DFT results

tetragonal Li4Au3Sb (I4/mmm); PET-MAD-S 1.6 (machine-learned potential) (remark: without LO-TO splitting); highest-frequency Γ mode without LO–TO splitting: 362 cm^-1
Pb2SbTe2Se (Pm); DFT (LDA); calculated bandgap: 0.00 eV
trigonal ordered Mg2Sn0.5Si0.5O4 (P3m1); SevenNet-l3i5+D3(BJ) (machine-learned potential) (remark: without LO-TO splitting); highest-frequency Γ mode without LO–TO splitting: 884 cm^-1
cubic Pt2Zn (Fd-3m); DFT-PBEsol; formation energy from the elements: 0.06 eV atom⁻¹
monoclinic Li2Y2SiS6 (Cc); DFT-HSE06; calculated bandgap: 3.44 eV
monoclinic MnFe2PtNi2 (P2/m); PET-OMat-S (machine-learned potential); Hill shear modulus: 71.82 GPa; modulus of elasticity (Hill average): 192.2 GPa; polycrystalline Poisson's ratio ν (Hill average): 0.338; polycrystalline P-wave velocity: 5.277 km/s; transverse sound velocity v_t of the polycrystalline aggregate: 2.608 km/s; Debye temperature from elastic constants: 375.0 K
trigonal AgPtB (P-3m1), -3% uniaxial strain along [11-20], other dimensions held; DFT-r2SCAN; calculated bandgap: 0.00 eV
CsRbAgAs (P21/m); MACE-MPA-0 (machine-learned potential) (remark: without LO-TO splitting); highest-frequency Γ mode without LO–TO splitting: 208 cm^-1